Simulation summary

tetragonal Cr2Sc2Ba3As2O5 [I4/mmm, tetragonal], -3% biaxial strain in the (100) plane by r²SCAN -> electronic density of states near the Fermi level (within about 0.4 eV) 0.258 states/eV per atom, maximum local spin moment 3.407 μB, strain-induced change in total energy 12.84 meV/atom, average in-plane normal stress (+ tensile, − compressive) -4.067 GPa
triclinic C32H34N2O2S2 [P-1, triclinic], at 4.5 GPa by HSE06+D3(BJ) (remark: doubtful) -> CBM effective mass 1.53 m_e
KCuGaF6 [C2] by r²SCAN -> optical reflectance for 589 nm light 3.401 %, optical constant n at 589 nm 1.452, imaginary part of the refractive index at 589 nm 0.000, optical constant n at 193 nm 1.456, imaginary part of the refractive index at 193 nm 0.038
wurtzite zinc selenide, +3% uniaxial strain along [11-20], other dimensions held by GGA-PBEsol -> harmonic average of the effective mass of holes over crystal directions 0.257 m_e, strain-induced change in total energy 6.275 meV/atom, stress along the uniaxial loading direction (positive for tension) 2.927 GPa [lab value: unstrained ZnSe (F-43m): hole mass 0.6 m_e (density-of-states)]
trigonal Al3Cu2Ru [P-3m1, trigonal] by r2SCAN+rVV10 -> average volume per atom 12.9 Å³/atom
TiNbO4 [I-4m2] by r²SCAN -> net spin moment 0.13 μ_B/atom
Cu2GaAlS4 [I-4], +1.5% uniaxial strain along [110] by GGA-PBEsol -> CBM effective mass 0.18 m_e
CaAl2SiO6 [Cc] by HSE -> average volume per atom 10.6 Å³/atom
cubic WBaSe3 [Pm-3m, cubic] by GGA-PBEsol -> compression modulus 86 GPa
Au9CuNi2 [Cmmm] by GGA-PBEsol -> electronic density of states near the Fermi level (within about 0.4 eV) 0.559 states/eV per atom, modulus of rigidity (Hill average) 35.64 GPa, Hill Young's modulus EH 100.3 GPa, Poisson's ratio from the Hill-averaged bulk and shear moduli 0.407, vL (polycrystal) 3.602 km s⁻¹, polycrystalline shear wave velocity 1.426 km s⁻¹
monoclinic TiZrHf2Si4 [Pm, monoclinic], -1.5% uniaxial strain along [100] by BLYP -> electronic density of states near the Fermi level (within about 0.2 eV) 0.262 states/eV per atom
InAlSe3 [Cmc21], +1.5% biaxial strain in the (010) plane by DD-RSH-CAM -> computed band-gap energy 2.24 eV
CdB2O4 [I4/m], -1.2% uniaxial strain along [001] by HSE -> cell length a 6.053 Å, c-axis length 4.001 Å, theoretical density 4.487 g/cm3, average distance from each atom to its closest neighbor 1.580 Å, minimum first-shell distance around B 1.472 Å, longest center-to-vertex distance in the B coordination polyhedron 1.472 Å
1T-niobium disulfide, +1% uniaxial strain along [11-20] by MVS -> electronic density of states near the Fermi level (within about 0.2 eV) 0.612 states/eV per atom, ⟨vF⟩ 4.461 10⁵ m/s
tetragonal Nb5V3 [P4/mmm, tetragonal] by PET-OMat-S (machine-learned potential) -> average volume per atom 16.5 Å³/atom
GdYO4 [Cm] by GGA-PBEsol -> theoretical density 6.664 g/cm3, average distance from each atom to its closest neighbor 1.993 Å, cell length a 6.562 Å, unit-cell edge length b 3.826 Å, c-axis length 6.209 Å, conventional unit-cell parameter β 97.45 °